Calculated properties

lithium silver selenide LiAgSe (space group P2₁) / PET-OMat-S+D3(BJ) (machine-learned potential) (remark: doubtful) / volume: 17.8 Å^3/atom
indium gallium aluminum oxide In₂GaAlO₆ (space group R3) / MACE-MPA-0+D3(BJ) (machine-learned potential) / isotropic shear modulus μ (Hill approximation): 84.48 GPa / E_Hill: 218.2 GPa / c11: 333.7 GPa / c12: 153.6 GPa / c13: 98.11 GPa / c33: 238.9 GPa
K₂Be₂AsBi (space group P-6m2) / DFT (PBEsol) / lowest optical phonon frequency at Γ (imaginary shown as negative): 44.42 cm⁻¹
Ge₃Si₃N₈ (space group Cc), +1.2% biaxial strain in the (001) plane / DFT-LDA / effective mass of electrons: 0.41 m_0
Sb₂Se₂Te (space group R-3m), -1% biaxial strain in the (0001) plane / PBE+D3(BJ) / cell parameter a: 4.068 Å / cell parameter along the c axis: 28.89 Å / mass density: 6.365 g/cc / ⟨dNN⟩: 2.871 Å / shortest Sb–neighbor distance in the first coordination shell: 2.808 Å / longest Sb–neighbour distance in the first coordination sphere: 3.125 Å [measured: unstrained Sb2Se2Te (tetradymite type, R-3m): a = 4.115 Å]
hafnium niobium nitride HfNb₇N₈ (space group Cmmm) / r2SCAN meta-GGA / cell parameter a: 6.249 Å / b lattice parameter: 17.83 Å / cell parameter along the c axis: 3.119 Å / mass density: 8.994 g/cc / ⟨dNN⟩: 2.181 Å
zinc vanadium oxide ZnV₂O₆ (space group C2), +1.5% uniaxial strain along [001], other dimensions held / DFT (PBEsol) / effective mass of electrons: 3.15 m_0
NiAl2 (space group I4/mmm), +1% biaxial strain in the (001) plane, other dimensions held / DFT (PBEsol) / lowest optical phonon frequency at Γ (imaginary shown as negative): 195.1 cm⁻¹